formula	space group	theory	remark	surface energy per unit area [J/m²]
(01-1)-oriented Ag8Ru8O27 surface	P1, no. 1	DFT (r2SCAN)	-	0.66
(211)-oriented Bi13O20 surface	P23, no. 195	DFT (r2SCAN)	perhaps lowered by a distortion	0.52
(2-1-11)-oriented Sr13Ca27Al2P28 surface	P3, no. 143	DFT (r2SCAN)	may be polar	0.71
(40-1)-oriented FeCr2S4 surface	C2/m, no. 12	DFT (r2SCAN)	-	0.69